Calculated properties

Ba2IrPtGe [P4/nmm], neutral Ir vacancy, 30-atom cell, from the pure elements by r²SCAN -> E_form 1.26 eV
Cr8Mo [#139] by GGA-PBEsol -> atomic volume 11.7 A^3/atom
ClHSc [#166], isolated sheet, 2-layer slab by rVV10 -> vacuum work function 3.99 eV
Ba4PbTe5 [#139] by HSE -> a-axis lattice constant 4.914 Å, length of lattice vector c 34.73 Å, mass per unit volume 5.523 g cm⁻³, mean NN distance 3.410 Å, mean bond length at the Ba site for 6-fold coordination 3.485 Å